DFT results

Calculations on NaAuC₂ (P4/mmm, #123) with DFT-r2SCAN yield a volume per atom of 18 Å³/atom.

With r2SCAN+D3(BJ)-ATM, we obtain for KAsF₄ (C2, #5) (-0.75% biaxial strain parallel to (001)) (remark: without LO-TO splitting) a highest-frequency Γ mode without LO–TO splitting of 619 cm-1.

Calculations on VNbN₂ (Pmm2, #25) with HSE12s yield an electronic DOS in a window of about ±0.2 eV centered on the Fermi energy of 0.057 states/eV per atom.

Calculations on ZrTaRu₂ (Fm3̄m, #225) with optB88-vdW yield an electronic DOS in a window of about ±0.2 eV centered on the Fermi energy of 0.928 states/eV per atom and an avg. Fermi velocity v_F of 3.826 10⁵ m/s.

Calculations on HfZr₂SiO₈ (I4̄2m, #121) with DFT-PBEsol yield a static k value of 21.

Calculations on Nb₂Fe (I4/mcm, #140) with MACE-MPA-0 (machine-learned potential) yield a volume per atom of 16 Å³/atom.

With WC, we obtain for MnSnAl (P42/mmc) an electronic DOS in a window of about ±0.2 eV centered on the Fermi energy of 0.672 states/eV per atom, a spin polarization near the Fermi level of 0.66 % and a maximum atom-resolved spin moment of 1.602 μ_B.

With DFT-PBEsol, we obtain for BaMgAlSn₂ (I4̄m2, #119) (strained +2.25% in shear between [001] and [100]) a lowest Γ-point phonon frequency excluding acoustic modes (imaginary reported as negative) of 47.35 cm-1.